Computed values

Compound & Symmetry & Method & Modulus of elasticity in shear [GPa] & Modulus of elasticity [GPa] \\
\hline
Na$_{9}$Ni$_{7}$Al$_{12}$O$_{36}$ & No. 12 & r2SCAN & 57 & 142 \\
O3-LiCrO$_{2}$ & - & r²SCAN+U & 87 & 216 \\
K$_{2}$TlBi$_{2}$F$_{10}$ & No. 47 & r2SCAN & 26 & 69 \\
Re2Si & C2/m & r2SCAN & 173 & 439 \\
ZnSnSb2 & I-42d & r²SCAN+rVV10 & 27 & 69 \\
Sc$_{2}$RhIr$_{4}$AlB$_{2}$ & No. 127 & r2SCAN & 135 & 341 \\
Ta2Fe3Ga & R-3m & r2SCAN & 115 & 286 \\
Li$_{2}$SnV$_{2}$O$_{6}$ & No. 62 & r²SCAN+U & 77 & 191 \\
V2OI2 & I4/mmm & r²SCAN+rVV10 & 25 & 60 \\
Y$_{3}$FeC$_{4}$ & No. 71 & r2SCAN & 85 & 209 \\
Sc$_{2}$NiCu & No. 11 & r2SCAN & 31 & 85 \\
ordered Sn$_{0.5}$Ge$_{0.5}$O$_{2}$ & No. 88 & r2SCAN & 61.2 & 166 \\